Calculated properties

Within r²SCAN+rVV10, LaSbSe [#44] is found to have an average atomic basin volume of lanthanum from Bader analysis of 21.8 Å^3, an average atomic basin volume of antimony from Bader analysis of 30.4 Å^3 and an average atomic basin volume of selenium from Bader analysis of 31.6 Å^3.